Calculated properties

Ba$_2$AgSb [R3m, #160] | DFT (r2SCAN) | hole mass (harmonic mean over directions) 0.929 m_e
BaZnAsI [R-3m] | PBEsol+D3(BJ) | hole mass (harmonic mean over directions) 0.295 m_e
Na$_2$Hf$_3$ZrN$_6$ [Cm, #8] | optB88-vdW (remark: doubtful) | hole mass (harmonic mean over directions) 0.465 m_e
SrAg$_2$Te$_2$ [I4/mmm, #139] | DFT (r2SCAN) | hole mass (harmonic mean over directions) 0.442 m_e